DFT results

r²SCAN gives amorphous Si36H35N29 at 2.274 g/cm³ (remark: a learned potential made the glass) a zero-frequency dielectric constant of 7.09.
r²SCAN predicts that a-Hf-Zr-Ba-O (cation ratio Hf:Zr:Ba = 72:17:11) (remark: a learned potential made the glass) has a zero-frequency dielectric constant of 17.7.
r²SCAN gives a-Al-Li-Ti-O (cation ratio Al:Li:Ti = 67:20:13) (remark: a learned potential made the glass) a zero-frequency dielectric constant of 9.79.
r²SCAN with HSE06's shift gives a-Ta-Ba-Te-O (cation ratio Ta:Ba:Te = 52:27:21) (remark: a learned potential made the glass) a computed Tauc gap energy ET of 4.29 eV and a refractive index at 633 nm of 1.987.
r²SCAN with HSE06's shift predicts that a-Si₃₄.₅Y₅.₂O₂₇.₈N₃₂.₆ (remark: a learned potential made the glass) has a computed Tauc gap energy ET of 4.65 eV and a refractive index at 633 nm of 1.855.
r²SCAN with HSE06's shift gives amorphous La-doped ZrO₂ (12 cation % La) (remark: a learned potential made the glass) a computed Tauc gap energy ET of 5.15 eV and a refractive index at 633 nm of 2.167.
r²SCAN predicts that a-In-Ge-Sn-O (cation ratio In:Ge:Sn = 64:23:13) (remark: a learned potential made the glass) has a zero-frequency dielectric constant of 13.9.
r²SCAN with HSE06's shift predicts that amorphous germanium-selenium-sulfur (14 at.% Ge, 80 at.% Se and 6 at.% S) (remark: a learned potential made the glass) has a refractive index at 1550 nm of 2.470.
r²SCAN with HSE06's shift gives a-Al₃₂.₁Zr₈O₅₀.₈N₉ (remark: a learned potential made the glass) a computed Tauc gap energy ET of 4.44 eV and a refractive index at 633 nm of 1.882.
r²SCAN predicts that a-Si₁₆.₆Al₁₂.₁La₁₁.₇O₄₀.₅N₁₉ (remark: a learned potential made the glass) has a zero-frequency dielectric constant of 13.3.
r²SCAN predicts that a-B₀.₆₄₁N₀.₃₅₉:H (8 at.% H, mass density 2.444 g cm⁻³) (remark: a learned potential made the glass) has a zero-frequency dielectric constant of 9.70.
r²SCAN+rVV10 gives a-Si₁₉.₁Al₁₂.₅B₅.₂O₆₀N₃.₂ (remark: a learned potential made the glass) a gravimetric density of 2.381 g/cm³, an elastic modulus (E) of 80.7 GPa, an average cation coordination number of 3.95, a mean bond distance of 1.659 Å and a formation energy of -2.85 eV per atom.
r²SCAN predicts that amorphous germanium-antimony-selenium (13 at.% Ge, 28 at.% Sb and 59 at.% Se) (remark: a learned potential made the glass) has a zero-frequency dielectric constant of 19.8.
r²SCAN with HSE06's shift predicts that a-Ta-Hf-Sr-O (cation ratio Ta:Hf:Sr = 44:32:24) (remark: a learned potential made the glass) has a computed Tauc gap energy ET of 4.94 eV and a refractive index at 633 nm of 2.016.
r²SCAN+rVV10 predicts that amorphous Ba/Hf-doped Ta₂O₅ (8 cation % Ba and 7 cation % Hf) (remark: a learned potential made the glass) has a gravimetric density of 7.545 g/cm³, an elastic modulus (E) of 89.2 GPa, an average cation coordination number of 5.99, a mean bond distance of 2.076 Å and a formation energy of -3.11 eV per atom.
r²SCAN with HSE06's shift gives a-Si-Mg-Y-O (cation ratio Si:Mg:Y = 53:34:13) (remark: a learned potential made the glass) a computed Tauc gap energy ET of 6.15 eV and a refractive index at 633 nm of 1.626.
r²SCAN gives a-Hf₂₁.₄La₁₅.₅O₅₆.₇N₆.₃ (remark: a learned potential made the glass) a zero-frequency dielectric constant of 21.8.
r²SCAN+rVV10 predicts that amorphous germanium-arsenic-tellurium (9 at.% Ge, 9 at.% As and 82 at.% Te) (remark: a learned potential made the glass) has a gravimetric density of 5.520 g/cm³, an elastic modulus (E) of 17.9 GPa, a mean coordination of 2.41, a mean bond distance of 2.736 Å and a formation energy of 0.106 eV per atom.
r²SCAN+rVV10 predicts that a-(Zr₀.₆₃Hf₀.₂₆Ge₀.₁₁)O₂ (remark: a learned potential made the glass) has a gravimetric density of 6.413 g/cm³, an elastic modulus (E) of 134 GPa, an average cation coordination number of 6.35, a mean bond distance of 2.102 Å and a formation energy of -3.47 eV per atom.
r²SCAN with HSE06's shift predicts that a-Ge₃Sb₂Te₅ (remark: a learned potential made the glass; this method failed a lab check: Tauc gap, between like materials) has a computed Tauc gap energy ET of 0.459 eV.
r²SCAN with HSE06's shift gives amorphous Ge44S39Te17 (remark: a learned potential made the glass; this method failed a lab check: Tauc gap, between like materials) a computed Tauc gap energy ET of 0.924 eV.
r²SCAN+rVV10 predicts that a-Hf₃₀.₆Al₄.₉Si₂.₃O₄₀.₄N₂₁.₈ (remark: a learned potential made the glass) has a gravimetric density of 8.814 g/cm³, an elastic modulus (E) of 156 GPa, an average cation coordination number of 5.68, a mean bond distance of 2.080 Å and a formation energy of -2.88 eV per atom.
r²SCAN gives iron-phosphorus amorphous alloy (82 at.% Fe and 18 at.% P) (remark: a learned potential made the glass) a gravimetric density of 7.166 g/cm³, a mean coordination of 12.3, a mean bond distance of 2.567 Å and a formation energy of -0.0821 eV per atom.
r²SCAN gives amorphous Sb47Te53 (remark: a learned potential made the glass) a zero-frequency dielectric constant of 39.7.
r²SCAN+rVV10 predicts that amorphous Al40Hf36Si24 oxide (remark: a learned potential made the glass) has a gravimetric density of 5.455 g/cm³, an elastic modulus (E) of 122 GPa, an average cation coordination number of 4.98, a mean bond distance of 1.906 Å and a formation energy of -3.32 eV per atom.
r²SCAN with HSE06's shift predicts that a-Sn-Zr-In-O (cation ratio Sn:Zr:In = 56:28:16) (remark: a learned potential made the glass) has a refractive index at 633 nm of 2.071.
r²SCAN predicts that amorphous Ge36As34Te30 (remark: a learned potential made the glass) has a zero-frequency dielectric constant of 25.4.
r²SCAN with HSE06's shift gives amorphous Si67P26La7 oxide (remark: a learned potential made the glass) a refractive index at 633 nm of 1.525.
r²SCAN with HSE06's shift predicts that a-HZO (Hf:Zr = 58:42) (remark: a learned potential made the glass) has a computed Tauc gap energy ET of 5.17 eV and a refractive index at 633 nm of 2.151.
r²SCAN gives iron-silicon-phosphorus amorphous alloy (61 at.% Fe, 19 at.% Si and 20 at.% P) (remark: a learned potential made the glass) a gravimetric density of 6.434 g/cm³, a mean coordination of 11.2, a mean bond distance of 2.526 Å and a formation energy of -0.133 eV per atom.
r²SCAN+rVV10 gives amorphous Sb43Ge26Te31 (remark: a learned potential made the glass) a gravimetric density of 5.840 g/cm³, an elastic modulus (E) of 30.3 GPa, a mean coordination of 3.08, a mean bond distance of 2.776 Å and a formation energy of 0.0919 eV per atom.
r²SCAN predicts that amorphous germanium-arsenic-tellurium-sulfur (28 at.% Ge, 27 at.% As, 14 at.% Te and 31 at.% S) (remark: a learned potential made the glass) has a zero-frequency dielectric constant of 12.8.